DFT results

MoNCl3(ad) → MoCl3(ad) + N(ad) on β-Mo2N(001) (Mo/N-terminated) by optB88-vdW//rev-vdW-DF2 (remark: the same calculation in rev-vdW-DF2 missed its lab check; a lower path, on which other bonds change too, may exist; a much lower path may exist) → activation energy from the adsorbed reactant 1.72 eV
Hf0.5Zr0.5O2:Y,Ta (6.25 and 6.25 cat%, respectively) in the monoclinic P21/c phase, Hf14Zr14Y2Ta2O64 SQS supercell, one configuration, matched to the polar phase's (001) plane at -2% biaxial strain, own lowest-energy orientation by r2SCAN+rVV10 → effective coordination number of Y 6.7, mean Y bond length 2.225 Å, effective coordination number of Hf 6.6, mean Hf bond length 2.109 Å, effective coordination number of Zr 6.6, mean Zr bond length 2.122 Å
amorphous SiO2 with 4.1 OH per nm², carrying the product of O-H* + Ru(C6H6)(chd) → O-Ru(C6H6)(chd·H)*, H2 adsorbed, 1.45 nm² cell by optB88-vdW//r2SCAN+rVV10 (remark: not checked against measurements; one patch of a glass that a learned potential made; the precursor's own reaction is doubtful; the reference surface relaxed to a lower form; the slab has a lower form) → molecular E_ads, negative for exothermic adsorption -0.11 eV
amorphous-phase InGaZnO4, O atom (bonded to 2 Ga and 1 Zn; 3.37 Å from the defect) at an O vacancy holding one H (charge -1; as H on metal; the missing O was bonded to 1 In and 3 Zn; nearest metals Zn at 1.7 Å, Zn at 1.9 Å, Zn at 2.6 Å, In at 3.1 Å and Ga at 3.3 Å) by HSE06 on r2SCAN geometries (remark: such values missed their lab check; a learned potential made the glass; metals trap two of the electrons, and in HSE06 such forms are almost never as stable as charge +1) → ¹⁷O QCC (C_Q) 5.02 MHz
gas-phase dissociation MoCl4(NEtMe) → MoCl4 + NEtMe by PBE0-D3(BJ)//ωB97X-D3(BJ) (remark: not checked against measurements) → 0 K bond dissociation energy 1.76 eV
H2O(ads) → OH(ads) + H(ads) on Ir(111) at an O precoverage of 9.7 nm⁻², cell cross-section 1.03 nm^2 by harmonic transition-state theory on optB88-vdW//rev-vdW-DF2 (remark: the same calculation in rev-vdW-DF2 missed its lab check on clean surfaces' barriers; the layer rearranges into a higher form than its reference, and a lower one may exist; the search may have missed a lower arrangement of the layer) → base-10 logarithm of the forward reaction rate constant in s⁻¹ at 200 °C 0.1, base-10 logarithm of the forward reaction rate constant in s⁻¹ at 300 °C 2.2, base-10 logarithm of the forward reaction rate constant in s⁻¹ at 400 °C 3.7, log10(k_rev/s⁻¹) at 300 °C, per site at unit coverages 10.1, log₁₀ of the reaction probability per gas-surface collision at 300 °C, without blocking by the layer -11.3
O-site N dopant in amorphous InGaZnO (In/Ga/Zn = 10/1/1), at an O site with original In–O bond lengths of 2.15, 2.15, 2.21 and 2.21 Å by hybrid DFT (HSE06) (remark: a learned potential made the glass; not checked against measurements, and a related check on crystals missed; one site in one model) → reaction energy for filling the oxygen vacancy with ½N2 (charge state 0 → -1, Fermi level at the CBM, negative if favorable) 0.18 eV, reaction energy for filling the oxygen vacancy with ½N2 (charge state +2 → -1, Fermi level at the CBM, negative if favorable) -0.12 eV
hydroxylated anatase TiO2(001) (4.7 terminal OH per nm²) with adsorbed HBr, adsorbed as the whole molecule, 0.78 per square nanometre by RPBE-D3//r2SCAN+rVV10 (remark: not checked against measurements; the real surface's reconstruction is left out; at best metastable, as a reacted form is lower in r2SCAN+rVV10) → E_slab+ads − E_slab − E_ads,free -0.43 eV
NbPdSi (niobium palladium silicide) [Pnma], after r2SCAN structural relaxation, unit cell with b < a < c by r2SCAN + SOC → average carrier speed at the Fermi level 2.94 ×10⁵ m/s
scandium-doped AlN, hexagonal BN-like polymorph with planarity enforced, 41.7% cation-site doping, 0% biaxial strain relative to the wurtzite phase's (0001) plane, one Al28Sc20N48 SQS cell by r2SCAN+rVV10 → volume per cation site 21.25 Å^3, axial ratio 1.356, in-plane film stress, averaged over the two in-plane directions (tensile > 0) -23.0 GPa
polar orthorhombic HfO2 (space group 29) with cation-site Be at 3.12% and compensating O vacancies on 1.56% of the O sublattice, film orientation (111), biaxial strain +2%, alloy model: one Hf31BeO63 SQS, domain state: single, tensor axes: 1 = long axis, 3 = P direction from the fluorite reference by DFT (LDA) (remark: not checked against measurements) → piezoelectric tensor component e33 -1.71 C m⁻², piezoelectric tensor component e31 -1.83 C m⁻², piezoelectric tensor component e32 -1.52 C m⁻², piezoelectric tensor component e15 -0.15 C m⁻², piezoelectric tensor component e24 0.66 C m⁻²
gaseous P(OH), name: hydroxophosphorus by ωB97M-V//ωB97X-D3(BJ) → P 3p component of the MO hosting the attached electron after geometry relaxation of the anion 93 %, root-mean-square radius of the excess electron's orbital at the optimized anion geometry 1.8 Å
bond scission of adsorbed CH3F that gives CH3* and F* on copper (111) by harmonic transition-state theory on RPBE//rev-vdW-DF2 (remark: the reactant is unbound in this method, so this means little) → base-10 logarithm of the forward reaction rate constant in s⁻¹ at 200 °C -1.3, base-10 logarithm of the forward reaction rate constant in s⁻¹ at 300 °C 1.3, base-10 logarithm of the forward reaction rate constant in s⁻¹ at 400 °C 3.1
gas-phase EI fragmentation RuH(PF3)3 + e⁻ → [Ru(PF3)3]⁺ + H + 2e⁻ by r2SCAN-D4//ωB97X-D3(BJ) (remark: not checked against measurements) → thermochemical threshold at 0 K 10.19 eV
Ca-Hf co-doped wurtzite Al0.75Sc0.25N with 2.08% Ca and 2.08% Hf on the cation sites, no applied stress, one quasirandom Al34Sc12HfCaN48 supercell, single-domain homogeneous reversal by way of the h-BN-type structure by HSE06 on r2SCAN+rVV10 geometries → calculated band-gap energy (at the transition state) 3.15 eV
wurtzite Al0.67Sc0.33N in which Si replaces 8.33% of the cations and C replaces 8.33% of the anions, zero stress, one Al28Sc16Si4C4N44 special quasirandom structure (SQS) by hybrid DFT (HSE06) (remark: the same calculation in r2SCAN+rVV10 missed its lab check) → electromechanical coupling factor kt² 22.8 %
anatase-phase TiO2 in which hafnium replaces 1 of the titanium atoms in 16 formula units, space group P-4m2, zero stress, ideal anatase axes with a ≤ b by r2SCAN+rVV10 (remark: not checked against measurements) → cell parameter a 3.788 Å, length of lattice vector b 3.788 Å, unit-cell edge length c 9.601 Å, formula-unit volume 34.44 Å^3
a parallel bilayer of boron phosphide on MoS2 midway between AbA Bc and AbA Ca stacking, sites lettered from the bottom, anions in capitals, strained to a common lattice by optB86b-vdW (remark: not checked against measurements; sensitive to the choice of valence shells) → energy relative to AbA Bc stacking 26.67 meV per unit cell, interlayer spacing d (between the facing atomic planes) 3.440 Å
CH3CHCH adsorbed on the W(110) surface by optB88-vdW//rev-vdW-DF2 (remark: the same calculation in rev-vdW-DF2 missed its lab check; some starts fell apart, so it may be short-lived) → ΔEf [CH4(g)/H2(g) reference] 1.17 eV
wurtzite AlN with Y on 33.3% of the cation sites, (0001) film at +1% biaxial strain, one quasi-random Al32Y16N48 cell, single domain by DFT (LDA) (remark: not checked against measurements) → piezoelectric tensor component e33 2.48 C m⁻², piezoelectric tensor component e31 -0.80 C m⁻², piezoelectric tensor component e15 -0.36 C m⁻², piezoelectric modulus e31,f of a laterally clamped film -2.27 C m⁻²
CoAl [Pm-3m], free-standing 4.99 nm thick (110) film, 25 atomic layers, 300 K, current along [001], by projection on atomic spheres by DFT (PBEsol) → relative surface-state contribution to the ballistic conductance (states with over 75% weight within 5 Å of the surface) 13 %
In-Ga-Zn oxide (amorphous, 1:3:2 metal atomic ratio), Ga atom (with a share of the trapped electrons; neighbours O at 1.88, 1.89 and 1.90 Å; nearest metal Ga at 2.48 Å; 1.66 Å from the defect) at an O vacancy holding one H (charge -1; as H on metal; the missing O was bonded to 1 In and 2 Ga; nearest metals Ga at 1.5 Å, Ga at 1.7 Å, In at 2.7 Å, Zn at 3.1 Å and In at 3.5 Å) by r2SCAN ΔSCF (remark: not checked against measurements; a learned potential made the glass; metals trap two of the electrons, and in HSE06 such forms are almost never as stable as charge +1; without the cell's charged background, about 0.2 eV higher per unit of positive charge) → XPS chemical shift ΔEb of the Ga 2p level relative to its mean in the defect-free film -0.30 eV
B- and P-doped silica glass with B:P:Si = 3:2:14 (simulated as Si28B6P4O75), one H2O molecule, lowest-energy solute site in one amorphous cell, centred 2.81 Å from the nearest atom of the solute-free host, minimum solute–host separation r(H–O) = 1.88 Å by r2SCAN on r2SCAN+rVV10 geometries (remark: not checked against measurements; the glass is a bond-switching model) → incorporation energy E_inc (free-gas reference, negative means bound) -0.50 eV
CH2C(O)CHC(CH)O adsorbed on Pt(111) by rev-vdW-DF2 (remark: this method missed its lab check) → formation energy w.r.t. CH4(g) + H2O(g) + H2(g) 6.02 eV
individual O atom on a suspended single-layer h-BN membrane with an isolated boron monovacancy, permeation TS by RPBE-D3(0) on r2SCAN+rVV10 geometries (remark: a lower path may be missing) → total spin magnetic moment 1 Bohr magnetons
step CH3CH2OH* + Cl* → CH3CH2O* + HCl* on Rh(111) with a preadsorbed Cl coverage of 6.0 nm⁻², cell cross-section 1.01 nm^2 by RPBE//rev-vdW-DF2 (remark: not checked against measurements) → energy change of the surface reaction, each species adsorbed on its own 1.19 eV
bare tungsten(110) versus amorphous SiO2, OH coverage 4.1 nm⁻², initial uptake of tetrakis(ethylmethylamido)hafnium after the inhibitor 3-hexyne (100 Pa; a full layer wherever it stays), gas-phase precursor at a pressure of 10 Pa by transition-state theory on r2SCAN+rVV10 (no better than guessing on published processes) (remark: this method missed its lab check on sticking probabilities; first steps on ideal surfaces, not a film's selectivity; one patch of a glass that a learned potential made; the slab has a lower form; this approach missed its lab check on selectivity; uptake on SiO2 may be too high; uptake on W(110) is rough) → log10[uptake rate on W(110) / uptake rate on SiO2] at 150 °C -24.4, log10[uptake rate on W(110) / uptake rate on SiO2] at 250 °C -21.9, log10[uptake rate on W(110) / uptake rate on SiO2] at 350 °C -20.1
In-Ga-Zn oxide (amorphous, 3:2:1 metal atomic ratio), In atom (bonded to 5 O and 1 H; to 5 O without the defect; 1.92 Å from the defect) at interstitial H (charge -1; as H on metal; nearest metals In at 1.9 Å, In at 1.9 Å, Zn at 2.7 Å, In at 3.2 Å and In at 3.3 Å) by HSE06 on r2SCAN geometries (remark: such values missed their lab check, which had only other elements; a learned potential made the glass; usually not the lowest form at this charge) → indium-115 quadrupolar coupling C_Q 199 MHz
MgO (magnesium oxide), interstitial Pt by DD-RSH-CAM (remark: the guest may have taken a host atom's site) → d_min(Pt–O), q = +4 1.96 Å
TiAlN2 (titanium aluminum nitride) [I41/amd], migration of the H interstitial, tunneling neglected, fastest direction, which lies in the (001) plane, at 1 bar H2, assuming a dilute solution and no compound formation by r2SCAN + harmonic transition-state theory (remark: not checked against measurements) → log10 P (permeability in atoms/m/s, T = 100 °C) -20.7, log10 P (permeability in atoms/m/s, T = 400 °C) -3.0, log10 P (permeability in atoms/m/s, T = 800 °C) 5.2
gas-phase dissociative ionization e⁻ + nOctSH → CH3CH2CH2CH2CH2CH2CH2CH2⁺ (rearranged) + SH + 2 e⁻, parent molecule: 1-octanethiol by r2SCAN-D4//ωB97X-D3(BJ) (remark: not checked against measurements) → thermochemical threshold at 0 K 9.75 eV
atomic H adsorbed on Al/Ni-terminated NiAl(110) precovered with 2.4 (Cp) per nm², cell cross-section 1.64 nm^2 by rev-vdW-DF2 (remark: the search may have missed a lower arrangement of the layer) → net QTAIM charge on the adsorbate -0.46 e, Δφ on adsorption -0.01 eV, highest-frequency harmonic mode of the adsorbate 1126 cm-1